Simulation summary

The reaction O-H* + HfCl4 → O-HfCl3* + HCl at a full inhibitor layer of butanethiol (bound by BuSH + OH* → C4H9S* + H2O; 3.8 per nm²) on hydroxylated monoclinic HfO2(-111) surface with 2.3 terminal and 2.3 bridging OH groups per nm² (A = 1.31 nm², P = 10 Pa) was studied in transition-state theory on r2SCAN+rVV10 (remark: not checked against measurements; from a constrained structure, not a true saddle; the true top may be higher; with estimated vibrations), where its log10 of the pre-exponential factor for the reaction from the adsorbed state in s⁻¹ at 250 °C equals 13.1 and its log10(k/s⁻¹) from the adsorbed state at 250 °C equals -2.3.

The reaction MoO2Cl2 → MoOCl2* + O* at a full inhibitor layer of butanal (bound by butanal → C4H7O* + ½ H2; 3.8 per nm²) on bare Ru(0001) surface (A = 1.57 nm², P = 10 Pa) was studied in transition-state theory on r2SCAN+rVV10 (remark: not checked against measurements; a higher saddle may lie on the way; an unconfirmed saddle; the inhibitors move aside, over an unknown barrier; with estimated vibrations), where its log10 of the pre-exponential factor for the reaction from the adsorbed state in s⁻¹ at 400 °C equals 13.2 and its log10(k/s⁻¹) from the adsorbed state at 400 °C equals 10.0.

Within transition-state theory on r2SCAN+rVV10, the reaction HfI4 → HfI3* + I* at a full inhibitor layer of butanethiol (bound by BuSH → C4H9S* + ½ H2; 6.1 per nm²) on bare W(110) (1.48 nm² cell, gas at 10 Pa) (remark: not checked against measurements; from a constrained structure, not a true saddle; the inhibitors move aside, over an unknown barrier; with estimated vibrations) is found to have a log10 of the pre-exponential factor for the reaction from the adsorbed state in s⁻¹ at 250 °C of 12.1 and a log10(k/s⁻¹) from the adsorbed state at 250 °C of -26.3.

The reaction [C6H6N]* + Mo(CO)6 → [C6H6N]Mo(CO)5* + CO at a full inhibitor layer of aniline (bound by aniline → C6H6N* + ½ H2; 4.5 per nm²) on clean TiN(100) (A = 1.78 nm², P = 10 Pa) was studied in transition-state theory on r2SCAN+rVV10 (remark: not checked against measurements; from a constrained structure, not a true saddle; with estimated vibrations), where its log10 of the pre-exponential factor for the reaction from the adsorbed state in s⁻¹ at 250 °C equals 10.6 and its log10(k/s⁻¹) from the adsorbed state at 250 °C equals -38.3.

The reaction Ru(PhEt)(Et-chd) → Ru(PhEt)* + Et-chd* (Ru(PhEt)(Et-chd) = (1-ethyl-1,4-cyclohexadiene)(ethylbenzene)ruthenium) at a full inhibitor layer of pyridine (bound by pyridine → C5H4N* + ½ H2; 4.7 per nm²), less one molecule per cell, on bare Cu(111) surface (A = 1.48 nm², P = 10 Pa) was studied in transition-state theory on r2SCAN+rVV10 (remark: not checked against measurements; a higher saddle may lie on the way; a spectator ligand has slipped on or left its metal; from a constrained structure, not a true saddle; the inhibitors move aside, over an unknown barrier; with estimated vibrations), where its log10 of the pre-exponential factor for the reaction from the adsorbed state in s⁻¹ at 250 °C equals 15.9 and its log10(k/s⁻¹) from the adsorbed state at 250 °C equals -15.0.